Simulation summary

1. Fe$_2$Ni, (10-10) thin film, about 10 Å thick ({211} on the underlying cubic axes), with Mn for the outermost Fe: LDA work function 4.22 eV
2. tetragonal RuPd$_4$AlI$_2$ in I4/mmm, #139, two-dimensional structure, 1 layer: rev-vdW-DF2 work function 4.74 eV
3. WC-type MoP, (11-20) slab, 8.0 Å film: r2SCAN+rVV10 work function 4.60 eV
4. tetragonal RhPb$_2$ in I4/mcm, #140, (101) slab, 4.4 Å film: r2SCAN work function 4.13 eV
5. trigonal Ir$_2$AlSi$_2$ in P-3m1, #164, (10-10) slab, 10.7 Å film: PBEsol work function 4.96 eV
6. trigonal Pt$_2$CuAl$_6$ in P-3m1, #164, (10-10) slab, 3.6 Å film: PBE work function 4.21 eV
7. tetragonal Nb$_2$Cr$_2$CN in P4mm, #99, (110) slab, 8.6 Å film: PBE (remark: doubtful) work function 4.10 eV
8. monoclinic Ti$_3$CN$_2$ in C2/m, #12, (100) slab, 4.5 Å film: r2SCAN work function 3.78 eV
9. monoclinic In$_3$Cu$_5$O$_4$ in P2, #3, (100) slab, 9.0 Å film: PW91 work function 3.75 eV
10. orthorhombic RuAsP in Pmn2$_1$, #31, (100) slab, 7.3 Å film: r2SCAN work function 4.58 eV
11. Ag, (0001) thin film, about 7 Å thick, with Co for the outermost Ag: PBEsol work function 4.46 eV
12. rhombohedral Al$_2$CS in R3m, #160, (11-20) slab, 8.5 Å film: PBE work function 3.98 eV
13. orthorhombic CoWP in Pnma, #62, (001) slab, 6.7 Å film: PBE work function 4.28 eV
14. tetragonal Ti$_4$CN in I-4m2, #119, (100) slab, 6.2 Å film: PBEsol work function 3.56 eV
15. hexagonal Mn$_3$Ir in P6$_3$/mmc, #194, (0001) slab, 8.0 Å film: PBE (remark: doubtful) work function 4.99 eV
16. NbO, (110) film, about 8 Å thick, with W for the outermost Nb: r2SCAN work function 4.30 eV